PBEsol run on hydroxylated α-cristobalite SiO₂(101) (single silanols, 4.9 OH/nm²), band of the symmetric C-H stretch of CH3 bonded to Al (2 modes per cell) at the reacting site after the step O-SiMe3* + AlMe3 → O-AlMe2* + SiMe4 (earlier: SiMe3(NMe2) binds at O-H and loses NMe2 as HNMe2), 1.6 nm² cell (remark: not checked against measurements; the product may have lower forms; rough, from few k-points) finished: infrared intensity (per cell, summed over both in-plane directions) = 46 km/mol